Simulation summary

(010)-oriented YNbO8Te2 surface (space group Cmce, no. 64) by r2SCAN meta-GGA -> surface energy 0.59 J/m2
(10-1)-oriented Sc2Se2O10Te surface (space group P21/c, no. 14) by r2SCAN+rVV10 -> surface energy 0.65 J/m2
(211)-oriented Zn9Au2Ho surface (space group I41/amd, no. 141) by r2SCAN meta-GGA -> surface energy 1.22 J/m2
(101)-oriented OsLaGe3 surface (space group I4mm, no. 107) by r2SCAN meta-GGA -> surface energy 1.29 J/m2
(10-11)-oriented Ti3Y4PbO14 surface (space group R-3m, no. 166) by r2SCAN meta-GGA (remark: may be polar) -> surface energy 1.29 J/m2
(112)-oriented Al4Mo2Sc surface (space group I4/mmm, no. 139) by r2SCAN meta-GGA -> surface energy 1.99 J/m2
(0001)-oriented Sn16TeS31 surface (space group R3m, no. 160) by r2SCAN meta-GGA -> surface energy 0.39 J/m2
SrHfO3 (space group Pnma), (101) surface by r2SCAN+rVV10 -> surface energy 1.52 J/m2
PN5S3F2 (space group R3m), (05-51) surface by r2SCAN+rVV10 -> surface energy 0.15 J/m2
RuZn16Sn15As24N8 (space group P1), (110) surface by r2SCAN meta-GGA (remark: perhaps lowered by a distortion) -> surface energy 0.75 J/m2
CdHfO3 (space group Pnma), (001) surface by r2SCAN meta-GGA -> surface energy 1.35 J/m2
(001)-oriented ZnZr3N surface (space group Cmcm, no. 63) by DFT (PBEsol) -> surface energy 2.02 J/m2
(021)-oriented Na16Rb8Sb8TeSe31 surface (space group Cm, no. 8) by r2SCAN meta-GGA -> surface energy 0.26 J/m2
(510)-oriented AlNi4Ge3 surface (space group Cm, no. 8), NM calculation by r2SCAN meta-GGA -> surface energy 1.51 J/m2
(100)-oriented chalcopyrite ZnSiP2 surface (space group I-42d, no. 122) by r2SCAN meta-GGA -> surface energy 1.13 J/m2
(105)-oriented Sn8AlZn7As16 surface (space group I-4, no. 82) by r2SCAN meta-GGA -> surface energy 0.63 J/m2
(30-2)-oriented C6O2N4F6 surface (space group P21/c, no. 14) by r2SCAN+rVV10 -> surface energy 0.12 J/m2
(014)-oriented MgCaO2 surface (space group Pnma, no. 62) by r2SCAN meta-GGA -> surface energy 1.46 J/m2
(21-30)-oriented BiF3 surface (space group P-3c1, no. 165) by r2SCAN meta-GGA -> surface energy 0.54 J/m2
(11-1)-oriented GaSb15Br48 surface (space group Cm, no. 8) by r2SCAN+rVV10 -> surface energy 0.17 J/m2
V2WMo (space group F-43m), (211) surface by r2SCAN meta-GGA -> surface energy 3.31 J/m2
(001)-oriented stannite SnCdAg2S4 surface by r2SCAN meta-GGA -> surface energy 0.28 J/m2
(10-13)-oriented Ti5AuN4 surface (space group P63/mmc, no. 194) by DFT (PBEsol) -> surface energy 2.17 J/m2
(111)-oriented Al3Zr2 surface (space group Cmmm, no. 65) by r2SCAN meta-GGA -> surface energy 1.63 J/m2